Simulation summary

CsRb2InBr4 (P2/m) by PBEsol → mean high-frequency relative permittivity 3.166, direction-averaged n(0) 1.779
Sr₄BiAs (Cmcm, No. 63) by PBEsol → average volume per atom 35 Å³/atom
MgCu₂SiSSe₃ (Cm, No. 8) by PBEsol → lowest zone-center optical phonon frequency (negative if imaginary) 57.28 cm⁻¹
BaSiSe₃ (C2/m, No. 12) by MS-PBEl → average volume per atom 31 Å³/atom
Pd₄Zn₂InSn (P4/mmm, No. 123) by HSE06 → E_form -0.7 eV atom⁻¹
Cd₆Te₅Se (Cm, No. 8) by HSE06 → E_form -0.6 eV atom⁻¹
CsCuGe₂ (P4₂/mmc, No. 131) by r2SCAN → average volume per atom 49 Å³/atom
KLuIn₂Br₆ (R3, No. 146) by r2SCAN+rVV10 (remark: doubtful: it relaxed to a cell whose proportions differ from the given one's by over 8%) → E_form -1.7 eV atom⁻¹
Mg2Zn4Se3Te3 (P3m1) by r2SCAN → lowest zone-center optical phonon frequency (negative if imaginary) 23.75 cm⁻¹
Cs5K3S2Se2 (Cm), -2.4% uniaxial strain along [100] by r2SCAN → lattice parameter a 18.43 Å, lattice parameter b 5.772 Å, unit cell dimension c 9.924 Å, density ρ 3.205 g/cc, mean NN distance 3.377 Å, shortest S nearest-neighbour distance 3.251 Å
B₃PAsSb (P3m1, No. 156), (0001) plane strained biaxially by -2.25% by PET-MAD-S 1.6 (machine-learned potential) → lowest zone-center optical phonon frequency (negative if imaginary) 101.2 cm⁻¹, average lattice thermal conductivity at 300 K 227.0 W/mK, basal-plane (⊥ c) lattice thermal conductivity at T = 300 K 283.9 W/mK, c-axis κ_lat at 300 K 113.3 W/mK, directionally averaged lattice thermal conductivity at 300 K without isotope scattering 265.1 W/mK
B₂CTe (I4̄2d, No. 122) by r2SCAN → E_form 0.5 eV atom⁻¹